Simulation summary

compound; case; functional; remark; result
corundum (Al2O3); migration of the Cu interstitial, path: the lowest for long-range travel within one plane, charge +1; HSE06; not checked against measurements; "barrier height for migration 1.89 eV; migration volume ΔVm = ∂Em/∂P 4.1 Å^3; ∂Em/∂ε_biax in the (001) plane, tensile strain positive -114 meV/%; (∂Em/∂ε)_min over orientations, uniaxial stress along [100], tension positive -76 meV/%; upper limit over orientations of the slope of hopping barrier versus tensile strain, uniaxial loading along [100] 10 meV/%"
free-standing β-Ga2O3 (100) slab (C2/m phase) with 6 cation layers; indexed using lattice parameters 12.2, 3.0 and 5.8 Å, 2×1 simulation cell, 2 H2O per 35 Å² added to each of the two surfaces; r2SCAN+rVV10; "not checked against measurements; sensitive to the arrangement of H"; "layer-resolved ECoN, cation layer 1 from the higher-E_vac surface 4.7; layer-resolved ECoN, cation layer 2 from the higher-E_vac surface 4.9; layer-resolved ECoN, cation layer 3 from the higher-E_vac surface 4.9; layer-resolved ECoN, cation layer 4 from the higher-E_vac surface 4.9; layer-resolved ECoN, cation layer 5 from the higher-E_vac surface 4.9; layer-resolved ECoN, cation layer 6 from the higher-E_vac surface 4.8"